{"formula": "HfSnO₄", "sg": "I4₁/a", "xc": "GGA-PBEsol", "V/N [Å³/atom]": 11}
{"formula": "Bi₂MgO₆", "sg": "P4₂/mnm", "xc": "GGA-PBEsol", "V/N [Å³/atom]": 13}